| formula | case | theory | remark | result |
|---|---|---|---|---|
| InGaZnO4 (amorphous, low density, 4.75 g/cm³) | O atom (bonded to 3 In and 1 Zn; 3.76 Å from the defect) at an O vacancy (charge +2; the missing O was bonded to 1 In and 2 Ga; nearest metals Ga at 1.9 Å, Ga at 2.0 Å, In at 2.4 Å, Ga at 3.3 Å and Ga at 3.5 Å) | r2SCAN | such values missed their lab check; a learned potential made the glass | NQCC C_Q for ¹⁷O 2.85 MHz; asymmetry parameter of the nuclear quadrupole interaction 0.19 |
| NH2-terminated α-cristobalite SiO2(101) (4.9 NH2/nm²) | band of the antisymmetric Si-C stretch of CH3 bonded to Si (mixed with the rock of CH3 bonded to Si; motion of the slab's own bonds; the lower in wavenumber of 2 such; one mode per cell) at the reacting site after the step N-H* + SiMe3(NMe2) → N-SiMe3* + HNMe2, 1.6 nm² per periodic cell | PBEsol | not checked against measurements; one of several forms of this termination; the product may have lower forms; less sure, as it couples to atoms that were held | infrared intensity per cell for polarization perpendicular to the surface 1.6 km/mol |
| N2O on F-terminated monoclinic HfO2(-111), 18.3 F per nm² | adsorbed without dissociation, 0.76/nm² | r2SCAN+rVV10 | not checked against measurements; the surface is metastable, as it has a lower form | E_slab+ads − E_slab − E_ads,free -0.38 eV |
| elementary step cyclo[C(C(CH2)(CH3))CHCHC(CH3)CHCH]* -> cyclo[C(C(CH)(CH3))CHCHC(CH3)CHCH]* + H* on the Ru(10-11) surface | - | optB88-vdW//rev-vdW-DF2 | the same calculation in rev-vdW-DF2 missed its lab check | transition-state energy relative to the adsorbed reactant 0.47 eV; transition-state energy relative to the gas-phase reactant -3.46 eV |